Calculated properties

Calculations on Mo(NMe2)4 adsorbed on α-cristobalite SiO2(101) with 4.9 single silanols per nm² (molecularly adsorbed at 0.61 per nm²) with r2SCAN+rVV10 yield an E_def(surface) of 0.22 eV, a ΔE_def of the adsorbate of 0.11 eV, an interaction energy between the distorted adsorbate and distorted surface of -1.27 eV and an E_ads,nl (nonlocal dispersion part of the adsorption energy) of -0.48 eV.

Calculations on HfCp(NMe2)3 adsorbed on Si(111), with one H on each top Si atom (coverage 0.87 per nm², intact) with r2SCAN+rVV10 yield an E_def(surface) of 0.01 eV, a ΔE_def of the adsorbate of 0.02 eV, an interaction energy between the distorted adsorbate and distorted surface of -0.56 eV and an E_ads,nl (nonlocal dispersion part of the adsorption energy) of -0.49 eV.